Calculated properties

Formula & System & Method & Remark & BDE at 0 K [eV] \\
\hline
gas-phase dissociation GeH2(iPr) → GeH2 + iPr & - & CCSD(T)//ωB97X-D3(BJ) & not checked against measurements & 1.91 \\
dissociation of gaseous WOCl₄(OH₂) into WOCl₄ and H₂O & - & r2SCAN-D4//ωB97X-D3(BJ) & not checked against measurements & 0.60 \\
gas-phase dissociation MoO2Me → MoO2 + CH3 & - & r2SCAN-D4//ωB97X-D3(BJ) & not checked against measurements & 2.90 \\
gas-phase dissociation P(vinyl)2 → P(vinyl) + C2H3 & - & CCSD(T)//ωB97X-D3(BJ) & not checked against measurements & 3.12 \\
the gas-phase dissociation SiMe2(NMe2)2 → SiMe(NMe2)2 + CH3 & - & PBE0-D3(BJ)//ωB97X-D3(BJ) & not checked against measurements & 3.77 \\
removal of one hydrogen atom from an isolated WH₂F₄ molecule to leave WHF₄ & - & B2GP-PLYP-D3(BJ)//ωB97X-D3(BJ) & not checked against measurements & 2.04 \\
removal of one hydrogen atom from an isolated BHF₂ molecule to leave BF₂ & - & PBE0-D3(BJ)//ωB97X-D3(BJ) & not checked against measurements & 4.43 \\
the gas-phase dissociation VOF2 → VF2 + O & - & B2GP-PLYP-D3(BJ)//ωB97X-D3(BJ) & not checked against measurements & 6.08 \\
removal of one chlorine atom from an isolated ZnCl(OSiH₃) molecule to leave Zn(OSiH₃) & - & B2GP-PLYP-D3(BJ)//ωB97X-D3(BJ) & not checked against measurements & 4.38 \\
gas-phase dissociation n-C3F7 → CF3CF2CF + F & parent molecule: heptafluoropropyl radical & r2SCAN-D4//ωB97X-D3(BJ) & not checked against measurements & 5.15 \\
gas-phase dissociation Ge(OMe)3 → Ge(OMe)2 + OCH3 & - & PBE0-D3(BJ)//ωB97X-D3(BJ) & not checked against measurements & 1.43 \\
gas-phase dissociation ZnMe2(SMe2) → ZnMe(SMe2) + CH3 & - & B2GP-PLYP-D3(BJ)//ωB97X-D3(BJ) & not checked against measurements & 3.10 \\